Simulation summary

## 4H-SiC in P63mc, Si-site vacancy neighboring interstitial O (V_Si–O_i), 4H polytype, Si(h) site, q = +1, S = 1/2, symmetry ~Cs
DD-PBE0 on HSE06 geometries results
remark: a lower, rearranged state exists
combined contribution of all carbon atoms to the net spin magnetisation: 0.89 electrons
combined contribution of all oxygen atoms to the net spin magnetisation: 0.04 electrons
combined contribution of all silicon atoms to the net spin magnetisation: 0.07 electrons